DFT results

KPt2F11 [Ibam] by r2SCAN => saturation magnetization 0.097 T
PuCoGeH2 [Cmcm] by r2SCAN => saturation magnetization 1.19 T, spin polarization at the Fermi level 30 %
La8Ge3Sb3 [C2] by r2SCAN+rVV10 => saturation magnetization 0.051 T, spin polarization at the Fermi level 12 %
BaCa2MgPt [P4/mmm] by r2SCAN => saturation magnetization 0.051 T, spin polarization at the Fermi level 19 %
K3LiOs2O9 [P63/mmc] by r2SCAN => saturation magnetization 0.12 T, spin polarization at the Fermi level 100 %
Zr12Co5Bi [Immm] by r2SCAN => saturation magnetization 0.13 T, spin polarization at the Fermi level 32 %
Fe7Ga3 [C2/m] by r2SCAN => saturation magnetization 1.67 T, spin polarization at the Fermi level -20 %
SrFe4Sn6 [Fmm2] by r2SCAN => saturation magnetization 0.49 T, spin polarization at the Fermi level -8 %
CsCeCrO4 [Imma] by r2SCAN+U => saturation magnetization 0.31 T
ScMoFe4 [F-43m] by r2SCAN => saturation magnetization 1.17 T, spin polarization at the Fermi level 43 %
CuMnSe2 [P-42m] by r2SCAN => saturation magnetization 0.52 T, spin polarization at the Fermi level 100 %
CrHfVO6 [P42nm] by r2SCAN+U => saturation magnetization 0.36 T
MoNi15Al4 [P4/mmm] by r2SCAN => saturation magnetization 0.11 T, spin polarization at the Fermi level -47 %
RbLiPuCl6 [P-31c] by r2SCAN+U => saturation magnetization 0.16 T
Co2PuI8 [P-1] by r2SCAN+U+rVV10 => saturation magnetization 0.27 T, spin polarization at the Fermi level 100 %
Co7Pt3 [C2/m] by r2SCAN => saturation magnetization 1.41 T, spin polarization at the Fermi level -65 %
Cs2Ag2Ni(SCN)6·2H2O [P21/c] by r2SCAN+rVV10 => saturation magnetization 0.046 T
Pa2IBr8 [C2/m] by r2SCAN+rVV10 => saturation magnetization 0.026 T
Cu3Ni4NbO12 [Im-3] by r2SCAN+U => saturation magnetization 0.38 T, spin polarization at the Fermi level 100 %
AcPa9O20 [P-1] by r2SCAN => saturation magnetization 0.22 T, spin polarization at the Fermi level 99 %
RbNbF5 [C2/c] by r2SCAN => saturation magnetization 0.090 T
Sr8Ag2Zn [Cm] by r2SCAN => saturation magnetization 0.009 T, spin polarization at the Fermi level -28 %
YSc2In [P4/mmm] by r2SCAN => saturation magnetization 0.21 T, spin polarization at the Fermi level 73 %
Sr2EuPtO6 [P21/c] by r2SCAN => saturation magnetization 0.41 T, spin polarization at the Fermi level 100 %
CrMn2Zn [P4/mmm] by r2SCAN => saturation magnetization 0.88 T, spin polarization at the Fermi level -15 %
Hf3CuZn3 [Imm2] by r2SCAN => saturation magnetization 0.044 T, spin polarization at the Fermi level -2 %
TlUF6 [Fm-3m] by r2SCAN+U => saturation magnetization 0.051 T
Rb4Pu3ZrSe8 [R-3m] by r2SCAN+rVV10 => saturation magnetization 0.38 T, spin polarization at the Fermi level 100 %
Sc3TiPd4 [I4/mmm] by r2SCAN => saturation magnetization 0.052 T, spin polarization at the Fermi level 14 %
Ca8Mn5Ti3O24 [P4/mmm] by r2SCAN+U => saturation magnetization 0.081 T
MnAmO3 [Pnma] by r2SCAN+U => saturation magnetization 0.39 T, spin polarization at the Fermi level 19 %
CuMn2SnCl8 [P2/m] by r2SCAN+U => saturation magnetization 0.36 T, spin polarization at the Fermi level 97 %